GB diffusion of Re in the Σ5 (210)[001] symmetric tilt GB of fcc Rh by DFT (PBEsol) (remark: the same calculation in r2SCAN missed its lab check) => migration barrier of the pair of substitutional Re and a vacancy on Rh sites (along [001]) 1.66 eV, migration barrier of the pair of substitutional Re and a vacancy on Rh sites (along [1-20]) 1.75 eV, migration barrier of the Re interstitial or interstitialcy (along [001]) 1.11 eV, migration barrier of the Re interstitial or interstitialcy (along [1-20]) 1.46 eV